formula & space group & case & theory & remark & result \\
\hline
TaMo2O6 & P4_2nm & - & r2SCAN+SOC & - & magnetic anisotropy constant K 0.38 MJ/m³; magnetic anisotropy energy (MAE) 0.13 meV per magnetic atom \\
Fe6Si & R-3m & - & r2SCAN+SOC & - & silicon orbital moment m_orb for S ∥ c -0.002 Bohr magnetons; orbital contribution to the Si magnetic moment with spins oriented along the a axis -0.002 Bohr magnetons \\
potassium erbium double sulfate & P2_1/c & at 300 K & r2SCAN & - & median phonon MFP for thermal transport 8.3 nm; median heat-carrier lifetime 3.5 ps \\
CaTe2O5 & P21/c & holes & HSE06+SOC & - & thermopower at 300 K for a doping level of 1e+21 cm⁻³ 104 μV K⁻¹ \\
Au(001) on LiGaO2(100) (β-NaFeO2 structure) & - & - & r2SCAN+rVV10 & this method failed a lab check: a work of adhesion's change between two substrates & work of separation 0.61 J/m2; work of adhesion Wad (at most 2γ_metal) 0.61 J/m2; angle of contact 124 ° \\
GaP covered by a-TiO2 & - & - & r2SCAN & a learned potential made the glass; this method failed its lab check & ρ (insulator) 3.211 g/cm³; high-frequency dielectric constant of the insulator 4.547 \\
SrYO(BO3) & Pnma & electron transport & HSE06+SOC & - & (S²σ/τ)_max at T = 600 K subject to abs(S) ≥ 100 μV/K 8.9 ×10¹⁰ W/(m K² s); (S²σ/τ)_max at T = 900 K subject to abs(S) ≥ 100 μV/K 18 ×10¹⁰ W/(m K² s) \\
Ca3Fe2N4 & Imm2 & - & r2SCAN & - & rms displacement of Ca along the a axis at 298 K 0.084 Å; r.m.s. amplitude of vibration of calcium parallel to the b axis at 298 K 0.087 Å; rms displacement of Ca along c at 298 K 0.123 Å; rms displacement of Fe along the a axis at 298 K 0.096 Å; r.m.s. amplitude of vibration of iron parallel to the b axis at 298 K 0.073 Å; rms displacement of Fe along c at 298 K 0.080 Å \\
Pu2Os3Si & R-3m & 189Os Mössbauer spectrum & r2SCAN & - & Os Mössbauer quadrupole coupling constant e²qQ -16.34 mm/s; electric field gradient Vzz at Os -22.9 ×10²¹ V/m²; EFG asymmetry parameter η at the Os site 0.70 \\
Y2Ni2Ir & C2/c & Ir-193 Mossbauer data & r2SCAN & - & quadrupole splitting ΔEQ of Ir -2.35 mm/s; electric field gradient Vzz at Ir -15.2 ×10²¹ V/m²; EFG asymmetry parameter η at the Ir site 0.12 \\
Mn3Al & I4/mmm & - & r2SCAN & - & θCW -811 K \\
Ag2In2Te3Se & C2 & - & r2SCAN+rVV10 & - & rms displacement of Ag along the a axis at 298 K 0.190 Å; r.m.s. amplitude of vibration of silver parallel to the b axis at 298 K 0.190 Å; rms displacement of Ag along c at 298 K 0.197 Å; rms displacement of In along the a axis at 298 K 0.133 Å; r.m.s. amplitude of vibration of indium parallel to the b axis at 298 K 0.141 Å; rms displacement of In along c at 298 K 0.141 Å \\
γ-tungsten trioxide & - & Gd_W, site 4e at 0.03 0.03 0.28 & r2SCAN with HSE06 band edges & - & number of unpaired non-4f electrons (q = +3) 0.00; number of unpaired non-4f electrons (q = +2) 1 \\
SrCaSn & Pnma & interstitial H & DD-RSH-CAM & further charges may be stable & charge-state transition level (-/+) referenced to the VBM 0.07 eV; charge-state transition level (-/+) under the CBM 0.54 eV \\
C12H16N4Na & C2/c & - & HSE06 & - & calculated band gap 1.05 eV \\
AgZnF5 & P-1 & - & r2SCAN & - & polaronic electron mass 3.5 mₑ \\
BaAg2GeSe4 & I222 & - & r2SCAN+rVV10 & - & per-axis rms displacement of Ag atoms from equilibrium at 0 K 0.055 Å; per-axis rms displacement of Ba atoms from equilibrium at 0 K 0.043 Å; per-axis rms displacement of Ge atoms from equilibrium at 0 K 0.042 Å; per-axis rms displacement of Se atoms from equilibrium at 0 K 0.046 Å \\
Rb4U3S10 & Cmmm & - & r2SCAN+rVV10 & - & sulfur 3p band centre (filled states only, valence band top at zero) -1.96 eV \\
ScMnGa4 & Pmma & - & r2SCAN & - & Sc 3d PDOS at EF (states/eV/Sc atom) 0.60; Mn 3d PDOS at EF (states/eV/Mn atom) 0.59; Ga 4s PDOS at EF (states/eV/Ga atom) 0.050; Ga 4p PDOS at EF (states/eV/Ga atom) 0.19 \\
Sr2SnS3F2 & Pnma & electron transport & HSE06+SOC & - & peak thermoelectric power factor per relaxation time at 300 K 3.2 ×10¹⁰ W/(m K² s); peak thermoelectric power factor per relaxation time at 600 K 8.3 ×10¹⁰ W/(m K² s); peak thermoelectric power factor per relaxation time at 900 K 13 ×10¹⁰ W/(m K² s) \\
CaPtAu2Ga4 & R-3m & - & r2SCAN & - & electric field gradient Vzz at Au 28.7 ×10²¹ V/m²; EFG asymmetry parameter η at the Au site 0.00; Au NQCC (absolute value) 380 MHz; highest ν_NQR(Au) 190 MHz \\
Rb3HgNi2F9 & P-3m1 & - & r2SCAN+U & - & electric field gradient Vzz at Hg -3.70 ×10²¹ V/m²; EFG asymmetry parameter η at the Hg site 0.00; Hg NQCC (absolute value) 34.6 MHz; highest ν_NQR(Hg) 17.3 MHz; electric field gradient Vzz at Ni 0.012 ×10²¹ V/m²; EFG asymmetry parameter η at the Ni site 0.00 \\
Ag2Zr(SeO3)2F2 & Cmce & vanadium atom occupying a Zr lattice site, in equilibrium with the phases into which the crystal would decompose & r2SCAN with HSE06 band edges & - & defect formation energy at the valence band maximum (q = +1) 0.96 eV; defect formation energy at the valence band maximum (q = 0) 1.71 eV; defect formation energy at the valence band maximum (q = -1) 3.29 eV; defect formation energy at the valence band maximum (q = -2) 7.06 eV; defect formation energy at the valence band maximum (q = -3) 11.59 eV \\
Ca2BiZrO6 & R3 & - & r2SCAN & - & Zr NQCC (absolute value) 10.4 MHz; highest ν_NQR(Zr) 3.13 MHz \\